Simulation summary

Calculations on Ru<sub>3</sub>CoAl<sub>4</sub>(100) surface (I4/mmm) (slab thickness = 4.2 Å) with hybrid DFT (HSE06) yield a net magnetic moment μ of 0.28 μB/atom.

Calculations on Ti<sub>2</sub>FeIr(110) surface (P4/mmm) (slab thickness = 4.2 Å) with DFT (r2SCAN) (remark: doubtful) yield a net magnetic moment μ of 0.09 μB/atom.

With DFT (r2SCAN), we obtain for PuOF (P4/nmm) a net magnetic moment μ of 1.67 μB/atom.

With PBEsol+U, we obtain for a (111) thin film of EuPd<sub>3</sub> (thickness ≈ 7 Å, La substituted for the outermost Eu) a net magnetic moment μ of 0.58 μB/atom.

With DFT (r2SCAN), we obtain for WMn<sub>2</sub>Si(110) surface (Fm-3m) (slab thickness = 10.1 Å) a net magnetic moment μ of 0.41 μB/atom.

With vdW-DF2, we obtain for CoAg<sub>2</sub>Al<sub>2</sub> (I4mm) a net magnetic moment μ of 0.09 μB/atom.

With DFT (r2SCAN), we obtain for CoPdPt<sub>7</sub> (Fmm2) a net magnetic moment μ of 0.45 μB/atom.

With hybrid DFT (HSE06), we obtain for MnIr<sub>2</sub>Ni<sub>6</sub>(010) surface (P-1) (slab thickness = 8.5 Å) (remark: not the ground state) a net magnetic moment μ of 1.23 μB/atom.

With optB88-vdW, we obtain for the (110) surface of MoGaO4 (I41md) (6.9 Å film) a net magnetic moment μ of 0.08 μB/atom.

Calculations on Ti<sub>6</sub>IrCo(100) surface (I4/mmm) (slab thickness = 4.3 Å) with DFT (r2SCAN) yield a net magnetic moment μ of 0.14 μB/atom.

With DFT (r2SCAN), we obtain for Nb<sub>5</sub>WMn<sub>4</sub>(101) surface (P4/mmm) (slab thickness = 12.0 Å) a net magnetic moment μ of 0.35 μB/atom.

Calculations on Ti<sub>4</sub>CoAg (P4/mmm) with r2SCAN+rVV10 yield a net magnetic moment μ of 0.09 μB/atom.